Calculated properties

- K3PdAu5 [P-3m1]: r2SCAN, from the optical spectrum Drude plasma energy ħω_p 4.13 eV
- Ti₂MnO₅ [#15]: r2SCAN, with HSE06's ε∞ maximum phonon frequency ω_max at Γ (with NAC) 865 cm-1, birefringence Δn at zero frequency 2.61
- BeAl2GeO6 [Pnma]: r²SCAN volumetric mass density 4.54 g/cm3, cohesive energy per atom 5.99 eV/atom
- GeSi₃S₈ [#81]: r2SCAN+rVV10 bulk elastic modulus 31 GPa
- GaKTe₂ [#140]: GW (G₀W₀@r2SCAN) calculated Eg 1.84 eV
- NiSiTe [R-3m]: a learned potential, on a structure that the potential relaxed and DFT didn't V_MLIP (MLIP-relaxed geometry, not DFT-relaxed) 18.05 A^3/atom, MLIP formation energy (MLIP-relaxed structure, no DFT relaxation) -0.278 eV/atom, MLP-predicted formation energy with respect to competing phases for a structure relaxed by the MLP only, without DFT 57 meV/atom
- ReTi₂Zr₆ [#12], (403̄) facet: r²SCAN workfunction 3.95 eV
- LiMg2B4 [R-3m], spin-orbit: if heavy: linear response in r2SCAN electron-phonon coupling constant 0.64
- CrAl₃Be₁₈O₂₄ [#162]: r2SCAN+U bulk elastic modulus 213 GPa
- SnZn₃Li₂N₄ [#121]: HSE E_f -0.11 eV/atom
- Sc₄SbS₃ [#194]: the Boltzmann equation for a metal (r2SCAN, scaled by Ziman's formula, with PBEsol's spin-orbit correction) ρph(77 K) from Ziman's formula (r2SCAN, with any SOC correction) 8.80 μΩ cm
- NaCl-type ZrAs, (100) facet: r²SCAN workfunction 3.75 eV
- Ta₂HfN [#71], (010) facet: r2SCAN+rVV10 surface energy σ 2.38 J/m^2
- FeAlO₄H₂ [#31]: r2SCAN+rVV10 volumetric mass density 3.63 g/cm3, energy relative to competing phases 45 meV/atom, cohesive energy per atom 5.07 eV/atom
- Ga₂MnGeN₄ [#31]: HSE atomic volume 11.7 A^3/atom
- Sn₄AlGaRb₂ [#4], temperature: 900, bands: hse06, carriers: holes, doping: 19: r2SCAN's bands fitted to HSE06's (with spin-orbit coupling) HSE06+SOC band gap of the bands used 0.78 eV
- Nb₂Hf₂Sr₃KO₁₂ [#115]: r²SCAN calculated Eg 0.00 eV
- 2H-MoS₂: r2SCAN+rVV10 highest directional κL at room temperature (r2SCAN+vdW) 100.1 W/(m·K)
- Ti₂MnZnO₆ [#155]: r2SCAN+U largest atom-resolved magnetic moment 4.06 μB, volume magnetization μ0M 0.00 T, lowest energy among non-FM spin configurations, referenced to FM -9.2 meV per magnetic atom
- CoMnW₂B₂ [#31]: r²SCAN E_f -0.34 eV/atom
- Lu2W3O12 [Pm]: r²SCAN (remark: without LO-TO splitting) highest-frequency Γ mode without LO–TO splitting 1034 cm-1
- AlZnAsTe [#31]: r2SCAN with the gap of HSE06, with independent particles n_max at 633 nm 3.09
- LiCaCuSiS4 [P21/c]: DD-RSH-CAM with spin-orbit coupling calculated Eg^dir − Eg (DD-RSH-CAM) 0.09 eV
- NaGe₃N₄ [#41]: HSE calculated minimum direct energy gap 3.69 eV